First-principles data

Q: What does TASK give for oxygen vacancy near the a-SiO2/a-InGaZnO4 interface (a-InGaZnO4 side, 0.8 Å from interface 1, local coordination 1 Ga + 1 In + 1 Si) (remark: one site in one model; one charge is only metastable; the glass itself may hold the carrier; a lower structure may be missing; the same calculation in HSE06 missed its lab check)?
A: The +2/+1 CTL referenced to the VBM of amorphous InGaZnO4 is 2.68 eV.